Simulation summary

Compound; Symmetry; Theory; Result
Ti3Co5B2; P4/mbm; r2SCAN; "nearest neighbours (Co–B) 2.05 Å; nearest neighbours (Ti–B) 2.47 Å; nearest neighbours (Ti–Co) 2.47 Å"
C10H4F4O2; P-1, triclinic; r²SCAN+rVV10; "nearest neighbours (H–O) 0.99 Å; nearest neighbours (C–H) 1.06 Å; nearest neighbours (C–C) 1.20 Å; nearest neighbours (C–F) 1.33 Å; nearest neighbours (C–O) 1.43 Å"
Ce1 Cs2 S6 Y2; C2/m, monoclinic; r²SCAN+rVV10; "nearest neighbours (Ce–S) 2.73 Å; nearest neighbours (Y–S) 2.75 Å; nearest neighbours (Cs–S) 3.50 Å"
Ba1 F5 Pd1; P-1, triclinic; r2SCAN; "nearest neighbours (Pd–F) 1.92 Å; nearest neighbours (Ba–F) 2.70 Å"
C8H2O4Br4; C2/m, monoclinic; r²SCAN+rVV10; "nearest neighbours (H–O) 1.02 Å; nearest neighbours (C–O) 1.22 Å; nearest neighbours (C–C) 1.39 Å; nearest neighbours (C–Br) 1.88 Å"
Ni1 Te2 Zr1; Cmce, orthorhombic; r²SCAN+rVV10; "nearest neighbours (Ni–Te) 2.56 Å; nearest neighbours (Ni–Zr) 2.67 Å"
Au1 Ba3 N1; P21/m, monoclinic; r²SCAN+rVV10; "nearest neighbours (Ba–N) 2.44 Å; nearest neighbours (Ba–Au) 3.33 Å"
Ca3 Pt2 Sb3; Cmcm, orthorhombic; r2SCAN; "nearest neighbours (Pt–Sb) 2.65 Å; nearest neighbours (Ca–Pt) 3.13 Å; nearest neighbours (Ca–Sb) 3.20 Å"
Ni2 Pd1 Pt6; C2/m, monoclinic; r2SCAN; "nearest neighbours (Ni–Pt) 2.58 Å; nearest neighbours (Pd–Pt) 2.70 Å"
O2 S1 Sr2 Te1 Zn2; P3m1, trigonal; r2SCAN; "nearest neighbours (Zn–O) 1.89 Å; nearest neighbours (Sr–O) 2.43 Å; nearest neighbours (Zn–S) 2.47 Å; nearest neighbours (Zn–Te) 2.62 Å"
C16H15CdClN2O2S; P-1, triclinic; r²SCAN+rVV10; "nearest neighbours (N–H) 1.03 Å; nearest neighbours (H–C) 1.08 Å; nearest neighbours (N–C) 1.17 Å; nearest neighbours (C–O) 1.29 Å; nearest neighbours (C–C) 1.37 Å; nearest neighbours (C–S) 1.63 Å"
H2 I3 Tl1; C2/c, monoclinic; r²SCAN+rVV10; "nearest neighbours (H–I) 1.74 Å; nearest neighbours (Tl–I) 3.43 Å"
Pd1 Sn1 Yb1; Pnma, orthorhombic; r2SCAN; "nearest neighbours (Pd–Sn) 2.70 Å; nearest neighbours (Yb–Pd) 3.04 Å"
Br8 Ga2 In1; C2/m, monoclinic; r²SCAN+rVV10; "nearest neighbours (Ga–Br) 2.29 Å; nearest neighbours (In–Br) 2.91 Å"
W2AlGe3; P4mm; r2SCAN; "nearest neighbours (W–Ge) 2.64 Å; nearest neighbours (Al–Ge) 2.67 Å"
hilgardite-type Pb2B5O9I; -; r2SCAN; "nearest neighbours (B–O) 1.36 Å; nearest neighbours (Pb–O) 2.51 Å; nearest neighbours (Pb–I) 3.16 Å"
CsBCl3; Pnnm; r²SCAN+rVV10; "nearest neighbours (B–B) 1.70 Å; nearest neighbours (B–Cl) 1.90 Å; nearest neighbours (Cs–Cl) 3.50 Å"
Ag1 P3 S6; P2/c, monoclinic; r²SCAN+rVV10; "nearest neighbours (P–S) 1.98 Å; nearest neighbours (Ag–S) 2.60 Å"
PbFe2F8; I-42m; r²SCAN+U; "nearest neighbours (Fe–F) 1.87 Å; nearest neighbours (Pb–F) 2.37 Å"
Al2 Ga1 Zn2; C2/m, monoclinic; r2SCAN; "nearest neighbours (Zn–Zn) 2.52 Å; nearest neighbours (Zn–Al) 2.62 Å; nearest neighbours (Ga–Al) 2.66 Å"
Zr3TiC2Sb2; P3m1; r2SCAN; "nearest neighbours (Ti–C) 2.23 Å; nearest neighbours (Zr–C) 2.32 Å; nearest neighbours (Ti–Sb) 2.87 Å; nearest neighbours (Zr–Sb) 3.02 Å"
Al1 Nb1 O4; C2/m, monoclinic; r2SCAN; "nearest neighbours (Nb–O) 1.79 Å; nearest neighbours (Al–O) 1.81 Å"
Cs1 F6 P1; R-3m, rhombohedral; r2SCAN; "nearest neighbours (P–F) 1.62 Å; nearest neighbours (Cs–F) 3.21 Å"
O8 P2 Sn1 Zr1; C2/m, monoclinic; r2SCAN; "nearest neighbours (P–O) 1.50 Å; nearest neighbours (Zr–O) 2.03 Å; nearest neighbours (Sn–O) 2.46 Å"